- orthorhombic Ag3CuNi2Sn2 in Amm2, No. 38: LAK (remark: doubtful: it includes the strain energy of another functional's geometry) enthalpy of formation 0.25 eV/atom